Computed values

zinc-blende AlAs (F-43m), Si on Al's site next to Te on As's site, charge 0, C3v symmetry, local vibrational mode: the highest of 3, 2-fold degenerate, in a phonon gap
functional: r²SCAN
share of the mode's kinetic energy (on the defect's Si): 0.26
share of the mode's kinetic energy (on an Al 2.93 Å from the defect's Si, the higher in share of 2 such): 0.11
share of the mode's kinetic energy (on an Al 2.94 Å from the defect's Si): 0.10
share of the mode's kinetic energy (on an Al 2.93 Å from the defect's Si, the lower in share of 2 such): 0.10

wurtzite ZnO (P63mc), Al on Zn's site next to Cu on Zn's site, charge 0, C1 symmetry, local vibrational mode: the 3rd highest of 7
functional: r²SCAN
remark: the structure may be metastable in r2SCAN
share of the mode's kinetic energy (on the defect's Al): 0.36
share of the mode's kinetic energy (on an O 1.80 Å from the defect's Al, the higher in share of 2 such): 0.33
share of the mode's kinetic energy (on an O 1.80 Å from the defect's Al, the lower in share of 2 such): 0.22
angle of the motion from the c axis (for the defect's Al): 31 degrees

wurtzite GaN (P63mc), N–N complex (N_{i}–N_{i}), charge 0, C1 symmetry, local vibrational mode: the 2nd highest of 7 found about its light atoms, mainly a stretch of N-N
functional: r²SCAN
share of the mode's kinetic energy (on the other of the defect's two N): 0.55
share of the mode's kinetic energy (on an N 1.36 Å from the defect's N): 0.42
angle of the motion from the c axis (for the other of the defect's two N): 81 degrees

A-La2O3, Al–Si complex (Al_{La}–Si_{La}), charge -1, C1 symmetry, local vibrational mode: the 3rd highest of 7, mainly a stretch of O-Si
functional: r²SCAN
remark: the structure may be metastable in r2SCAN
share of the mode's kinetic energy (on an O 1.72 Å from the defect's Si): 0.53
share of the mode's kinetic energy (on the defect's Si): 0.31
share of the mode's kinetic energy (on an O 1.71 Å from the defect's Si): 0.04
share of the mode's kinetic energy (on an O 1.78 Å from the defect's Si): 0.03
angle of the motion from the c axis (for the defect's Si): 46 degrees

zinc-blende InP (F-43m), N on P's site next to P on In's site, charge 0, C3v symmetry, local vibrational mode: the 5th highest of 7 found about its light atoms, mostly of atoms other than the defect's N and P, in a phonon gap
functional: r²SCAN
remark: further local modes may be missing
share of the mode's kinetic energy (on a P 2.28 Å from the defect's P, the highest in share of 3 such): 0.30
share of the mode's kinetic energy (on a P 2.28 Å from the defect's P, the 2nd highest in share of 3 such): 0.29
share of the mode's kinetic energy (on a P 2.28 Å from the defect's P, the 3rd highest in share of 3 such): 0.27

zircon-type HfSiO4, P–vacancy complex (P_{Si}–V_{O}), charge -3, C1 symmetry, local vibrational mode: the only one, mainly a stretch of O-P, in a phonon gap
functional: r²SCAN
remark: may lie within the host's longitudinal optical band
share of the mode's kinetic energy (on an O 1.71 Å from the defect's P): 0.33
share of the mode's kinetic energy (on the defect's P): 0.18
share of the mode's kinetic energy (on a nearby O, the higher in share of 2 such): 0.12
share of the mode's kinetic energy (on a nearby O, the lower in share of 2 such): 0.08

zinc-blende GaAs (F-43m), As on Ga's site next to C on As's site, charge +1, C3v symmetry, local vibrational mode: the 2nd highest of 2, mainly a stretch of As-C
functional: r²SCAN
share of the mode's kinetic energy (on the defect's C): 0.94
share of the mode's kinetic energy (on an As 2.02 Å from the defect's C): 0.03
angle of the motion from a ⟨111⟩ direction (for the defect's C): 0 degrees

copper oxide Cu2O (Pn-3m), Cl–H complex (Cl_{O}–H_{i}), charge -2, C1 symmetry, local vibrational mode: the 2nd highest of 3, mainly a stretch of Cu-H
functional: r²SCAN
remark: the structure may be metastable in r2SCAN
share of the mode's kinetic energy (on the defect's H): 0.98
angle of the motion from a ⟨111⟩ direction (for the defect's H): 1 degrees

cubic Y2O3, Al–N complex (Al_{Y}–N_{O}), charge -1, C1 symmetry, local vibrational mode: the only one found about its light atoms
functional: r²SCAN
remark: may lie within the host's longitudinal optical band
share of the mode's kinetic energy (on the defect's N): 0.21
share of the mode's kinetic energy (on a nearby O, the higher in share of 2 such): 0.19
share of the mode's kinetic energy (on a nearby O, the lower in share of 2 such): 0.13
share of the mode's kinetic energy (on the defect's Al): 0.09
angle of the motion from a ⟨111⟩ direction (for the defect's N): 5 degrees

m-ZrO2, Ga–N complex (Ga_{Zr}–N_{O}), charge +4, at a 3-fold site of O, C1 symmetry, local vibrational mode: the 3rd highest of 3
functional: r²SCAN
remark: the structure may be metastable in r2SCAN; may lie within the host's longitudinal optical band
share of the mode's kinetic energy (on an O 1.23 Å from the defect's N): 0.41
share of the mode's kinetic energy (on an O 1.26 Å from the defect's N): 0.37
share of the mode's kinetic energy (on the defect's N): 0.20

hafnium oxide HfO2 (Pca21), Y–H complex (Y_{Hf}–H_{i}), charge 0, C1 symmetry, local vibrational mode: the 2nd highest of 2, a bend or wag of H across its bond to O
functional: r²SCAN
share of the mode's kinetic energy (on the defect's H): 0.92
share of the mode's kinetic energy (on an O 0.97 Å from the defect's H): 0.04

quartz-type GeO2, Si–Si complex (Si_{Ge}–Si_{Ge}), charge 0, C1 symmetry, local vibrational mode: the 4th highest of 16
functional: r²SCAN
remark: may lie within the host's longitudinal optical band
share of the mode's kinetic energy (on an O 1.63 Å from the defect's Si, the 4th highest in share of 4 such): 0.05
share of the mode's kinetic energy (on an O 1.62 Å from the defect's Si, the lower in share of 2 such): 0.03

wurtzite AlN, B–Zr complex (B_{Al}–Zr_{Al}), charge -1, Cs symmetry, local vibrational mode: the highest of 2, mainly a stretch of N-B
functional: r²SCAN
share of the mode's kinetic energy (on the defect's B): 0.62
share of the mode's kinetic energy (on an N 1.44 Å from the defect's B): 0.34
angle of the motion from the c axis (for the defect's B): 9 degrees